| Compound | Symmetry | System | Functional | Result |
|---|---|---|---|---|
| chalcopyrite GaCuSe2 | - | silicon replacing gallium, 1 in 8 | r²SCAN | cell length a 5.619 Å; c lattice constant 11.12 Å; average bond length at the dopant site (4 nearest neighbors) 2.452 Å; lattice volume change on a per-atom basis 0.500 % |
| ordered Sn0.375Si0.625 | Pm, no. 6 | - | HISS | calculated maximum gap around the Fermi energy 1.008 eV; calculated HOMO-LUMO gap 1.008 eV |
| CrB-type GaLa | - | - | PET-MAD-S 1.6 (machine-learned potential) | cell volume per atom 27.8 Å3/atom |
| InGa2P2Sb | Cm | (010) surface, 8.2 Å film | GGA-PBEsol | surface formation energy 0.63 J/m2 |